Mg$_5$ZnGa$_6$ in Immm
functional: PBEsol
bulk modulus: 54 GPa